Calculated properties

DFT-r2SCAN predicts that an O vacancy with added N near the interface of SiO2 on Si3N4 (0.2 Å into the amorphous Si3N4 from interface 1) (remark: one site in one model; one charge is only metastable; the same calculation in HSE06 missed its lab check) has a Fermi level above the amorphous Si3N4 VBM at which charge states +1 and 0 have equal formation energy of -1.17 eV.